| formula | theory | remark | result |
|---|---|---|---|
| a single Au adatom on monolayer h-BN | transition-state theory on r2SCAN+rVV10 | this method missed its lab check on barriers; the prefactor is assumed, and may be tenfold off | rate constant k_hop(25 °C) per path, easiest direction 1.3e+11 s⁻¹; rate constant k_hop(100 °C) per path, easiest direction 3.5e+11 s⁻¹ |
| Ge/AlN(10-10) (single adatom, bare surface) | transition-state theory on r2SCAN+rVV10 | this method missed its lab check on barriers; assumes that the spin changes freely along the path | rate constant k_hop(25 °C) per path, easiest direction 5.8e+09 s⁻¹; rate constant k_hop(100 °C) per path, easiest direction 2e+10 s⁻¹; rate constant k_hop(250 °C) per path, easiest direction 8.1e+10 s⁻¹ |